At the DFT-r2SCAN level, ZnScInSnO₆ [#146] shows a density of 6.21 g/cm³, an energy above competing phases of 47 meV/atom and a cohesive energy of 5.09 eV/atom.

At the DFT-r2SCAN level, Be2SiS2Br4 [Fdd2] shows a net moment of 0.00 μB per atom.

According to r²SCAN+rVV10, Ba₂PdGeSi₂ [#25] has an energy of formation of -0.67 eV per atom.

At the DFT-PBEsol level, Hf₈BC₃N₄ [#166] shows a net moment of 0.00 μB per atom.